First-principles data

monoclinic hafnium(IV) oxide (#14), $\mathrm{Mg_{Hf}}$-$\mathrm{V_{O}}$ pair
functional: r2SCAN meta-GGA
lowest energy found at a separation of 3.57 Å relative to the nearest-neighbor pair (charge state 0): 0.96 eV
lowest energy found at a separation of 3.73 Å relative to the nearest-neighbor pair (charge state 0): 1.09 eV
lowest energy found at a separation of 3.92 Å relative to the nearest-neighbor pair (charge state 0): 0.97 eV
lowest energy found at a separation of 4.28 Å relative to the nearest-neighbor pair (charge state 0): 1.01 eV
lowest energy found at a separation of 4.52 Å relative to the nearest-neighbor pair (charge state 0): 0.99 eV
lowest energy found at a separation of 4.77 Å relative to the nearest-neighbor pair (charge state 0): 0.97 eV

monoclinic zirconium(IV) oxide, $\mathrm{N_{O}}$-$\mathrm{Y_{Zr}}$ pair
functional: r2SCAN meta-GGA
lowest energy found at a separation of 4.63 Å relative to the nearest-neighbor pair (charge state -2): -0.17 eV
lowest energy found at a separation of 4.94 Å relative to the nearest-neighbor pair (charge state -2): -0.21 eV